clean MgO(100), surface Mg atom (bonded to 4 O, and to F and C of the adsorbate; 0.1 Å above the adsorbate-free surface's top heavy atom) beside reacted CF2 (split into CO (with O from the slab, on Mg) and 2 × F (on Mg)), 0.71 nm⁻² coverage / r2SCAN ΔSCF on r2SCAN+rVV10 geometries (remark: its lab check passed, but had no case like this; other products may be lower) / magnesium 2p3/2 core-electron binding energy shift (ΔCEBE) from the same level in the substrate: 0.99 eV / initial-state contribution to the Mg 2p3/2 core-level shift relative to the substrate peak: 0.69 eV / Mg 2p3/2 XPS shift due to final-state effects, measured from the substrate's own peak: 0.30 eV